Task: estimate the rev-vdW-DF2 result for the band of the bend of SiH bonded to three Si (2 modes per cell) at the reacting site after the step SnH4(g) → SnH3* + H* (at neighbouring atoms of two dimers in one row (bare Si and bare Ge)) on silicon (001) (clean, 2x1 reconstruction) (slab model with a cell area of 2.4 nm²) (remark: the product may have lower forms).
Answer: harmonic band position averaged over modes with intensities as weights 582 cm⁻¹

Task: estimate the RPBE at r2SCAN's lattice result for N on O's site next to Sc on Hf's site in HfO2 (space group Pca21) (charge +3, at a 3-fold site of O, C1 symmetry, local vibrational mode: the highest of 2) (remark: its lab check passed, but had no case like this).
Answer: mode frequency (harmonic) 1076 cm⁻¹

Task: estimate the rev-vdW-DF2 result for the band of the symmetric Si-O stretch of O bonded to two Si (mixed with the Si-C stretch of CH2 bonded to C and Si; skeletal bend at Si bonded to C and three O; one mode per cell) at the reacting site after the step O-H* + Si(nPr)(OMe)3 → O-Si(nPr)(OMe)2* + MeOH on α-cristobalite SiO2(101) with 4.9 single silanols per nm² (1.6 nm² cell) (remark: such values missed their lab check in r2SCAN+rVV10; the product may have lower forms; less sure, as it couples to atoms that were held).
Answer: harmonic normal-mode frequency 735 cm⁻¹

Task: estimate the PBEsol result for the band of the antisymmetric N-H stretch of weakly hydrogen-bonded NH2 bonded to Si (one mode per cell) at the reacting site after the step N-H* + HfCl4 → N-HfCl3* + HCl on β-Si3N4(10-10) with 4.5 NH2/nm² and 4.5 NH/nm² (slab model with a cell area of 1.3 nm²) (remark: such values missed their lab check in r2SCAN+rVV10; the product may have lower forms).
Answer: harmonic normal-mode frequency 3397 cm⁻¹